Computed values

1. H$_2$* → 2 H* on Ir(211) with 2.2 nm⁻² of preadsorbed MeCp, in-plane cell area 1.82 nm²: harmonic transition-state theory on optB88-vdW//rev-vdW-DF2 (remark: the same calculation in rev-vdW-DF2 missed its lab check on clean surfaces' barriers; the barrier may be too high, as the path starts above the reactants' lowest state; the saddle is mainly another motion than the bond's breaking) log10 of the backward rate constant in s⁻¹ (300 °C, per site at unit coverages) -0.1, log10 of the reaction probability per collision from the gas (300 °C, if the layer doesn't block it) -3.7
2. H$_2$O_ad + I_ad → HI_ad + OH_ad on HfSi(210) (Si-terminated, b < c < a): harmonic transition-state theory on RPBE//rev-vdW-DF2 log10 of the backward rate constant in s⁻¹ (300 °C, per site at unit coverages) 9.7
3. the reaction H2O2* → OOH* + H* on Rh(111) precovered with 1.9 (MeCp) per nm², 1.57 nm² cell: harmonic transition-state theory on RPBE//rev-vdW-DF2 (remark: an adsorbed state may be short-lived) log10 of the backward rate constant in s⁻¹ (300 °C, per site at unit coverages) 7.3
4. the reaction RuCl2(CO)3* + B* → RuCl(CO)3* + BCl* on Ru(0001): harmonic transition-state theory on RPBE//rev-vdW-DF2 (remark: a ligand is bound by another atom than usual) log10 of the backward rate constant in s⁻¹ (300 °C, per site at unit coverages) 0.0
5. the reaction SiHCl3* → SiCl3* + H* on Si-terminated Mo3Si(110) precovered with 8.9 C per nm², 1.35 nm² cell: harmonic transition-state theory on optB88-vdW//rev-vdW-DF2 (remark: the same calculation in rev-vdW-DF2 missed its lab check on clean surfaces' barriers; the surface itself rearranges; an adsorbed state may be short-lived; may include a further rebuilding of the surface) log10 of the backward rate constant in s⁻¹ (300 °C, per site at unit coverages) -2.0
6. surface step AlH(CH$_3$)$_2$* + CuCl* → AlH(CH$_3$)$_2$Cl* + Cu* on the Al/Cu-terminated (101) surface of θ-CuAl$_2$: harmonic transition-state theory on RPBE//rev-vdW-DF2 (remark: a bond is so stretched that an adsorbate may be little more than its pieces; further bonds break past the saddle) log10 of the backward rate constant in s⁻¹ (300 °C, per site at unit coverages) 8.4
7. dissociation of adsorbed AlH(CH$_3$)$_2$ into adsorbed AlH(CH$_3$) and CH$_3$ on the Al/Sc-terminated Al$_3$Sc(111) surface already bearing 8.6 CH$_3$ per nm², in-plane cell area 1.16 nm²: harmonic transition-state theory on optB88-vdW//rev-vdW-DF2 (remark: the same calculation in rev-vdW-DF2 missed its lab check on clean surfaces' barriers; the layer rearranges into a higher form than its reference, and a lower one may exist) log10 of the backward rate constant in s⁻¹ (300 °C, per site at unit coverages) 7.8
8. the reaction Mo((CH3)3CN)2(N(CH3)2)2* → Mo((CH3)3CN)2(CH3NCH2)(N(CH3)2)* + H* on Mo(110) precovered with 24.0 B per nm², 1.75 nm² cell: harmonic transition-state theory on rev-vdW-DF2 (remark: this method missed its lab check on clean surfaces' barriers; the search may have missed a lower arrangement of the layer; the products may have a lower form, or attract) log10 of the backward rate constant in s⁻¹ (300 °C, per site at unit coverages) 6.2